{"compound": "cubic BP", "system": "substitutional H impurity at the P site, charge q = 0, with off-site relaxation of H", "method": "HSE", "remark": "from a small supercell, whose images affect the defect strongly", "on-site IFC of H (softest axis) [eV/Å²]": 2.8, "on-site force constant of H along the intermediate principal axis [eV/Å²]": 2.8, "on-site IFC of H (stiffest axis) [eV/Å²]": 25.1}
{"compound": "ZnInGaO4", "space_group": "R3m, rhombohedral", "system": "substitutional H impurity at the O site, ordered model, O site coordinated by 1 Ga and 3 Zn, charge state +1", "method": "HSE", "on-site IFC of H (softest axis) [eV/Å²]": 2.4, "on-site force constant of H along the intermediate principal axis [eV/Å²]": 3.2, "on-site IFC of H (stiffest axis) [eV/Å²]": 3.4}
{"compound": "zinc-blende InAs", "space_group": "F-43m, cubic", "system": "interstitial H atom, defect charge of +1", "method": "r²SCAN", "remark": "the host's gap nearly or wholly closes in this functional; rough, as an atom is too loosely held to be harmonic", "on-site IFC of H (softest axis) [eV/Å²]": 0.5, "on-site force constant of H along the intermediate principal axis [eV/Å²]": 0.5, "on-site IFC of H (stiffest axis) [eV/Å²]": 16.4}
{"compound": "monoclinic HfO2", "space_group": "P21/c, monoclinic", "system": "substitutional H impurity at the O site, threefold-coordinated O site, charge state -1, H displaced off-site on relaxation", "method": "r²SCAN", "on-site IFC of H (softest axis) [eV/Å²]": 1.8, "on-site force constant of H along the intermediate principal axis [eV/Å²]": 4.4, "on-site IFC of H (stiffest axis) [eV/Å²]": 7.3}
{"compound": "3C-GaP", "system": "interstitial H atom, defect charge of -1", "method": "GGA-PBEsol", "on-site IFC of H (softest axis) [eV/Å²]": 2.1, "on-site force constant of H along the intermediate principal axis [eV/Å²]": 2.1, "on-site IFC of H (stiffest axis) [eV/Å²]": 4.9}
{"compound": "alpha-Al2O3", "system": "substitutional H impurity at the O site, q = -1, H displaced from the lattice site on relaxation, similar to a vacancy–interstitial complex", "method": "HSE", "on-site IFC of H (softest axis) [eV/Å²]": 4.4, "on-site force constant of H along the intermediate principal axis [eV/Å²]": 6.5, "on-site IFC of H (stiffest axis) [eV/Å²]": 16.5}
{"compound": "zinc-blende GaAs", "space_group": "F-43m, cubic", "system": "interstitial H atom, defect charge of -1", "method": "r²SCAN", "on-site IFC of H (softest axis) [eV/Å²]": 2.1, "on-site force constant of H along the intermediate principal axis [eV/Å²]": 2.1, "on-site IFC of H (stiffest axis) [eV/Å²]": 8.4}